formula	theory	remark	theoretical insulator gap [eV]
amorphous Ta0.7Sc0.3O1.6N0.4 deposited on 4H-SiC	dielectric-dependent PBE0	a learned potential made the glass	4.54
amorphous Al0.8Zr0.2O1.6 deposited on gallium nitride	dielectric-dependent PBE0	a learned potential made the glass	6.92
amorphous Y0.6Al0.4O1.29N0.14 deposited on 4H-SiC	dielectric-dependent PBE0	a learned potential made the glass	5.04
amorphous Zr0.7Al0.3O1.85 deposited on gallium nitride	dielectric-dependent PBE0	a learned potential made the glass	6.03
amorphous Ca0.5Zr0.5O1.09N0.27 deposited on 4H-SiC	dielectric-dependent PBE0	a learned potential made the glass	4.54
amorphous GeSiO4 deposited on gallium nitride	dielectric-dependent PBE0	a learned potential made the glass	8.22
amorphous Al0.9B0.1O1.5 deposited on gallium nitride	dielectric-dependent PBE0	a learned potential made the glass	7.37
amorphous Si0.7Ta0.3O1.84N0.2 deposited on gallium nitride	dielectric-dependent PBE0	a learned potential made the glass	6.57
amorphous P0.6Al0.4O2.1 on GaN	dielectric-dependent PBE0	a learned potential made the glass	9.24
amorphous magnesium oxide deposited on 4H-SiC	dielectric-dependent PBE0	a learned potential made the glass	5.66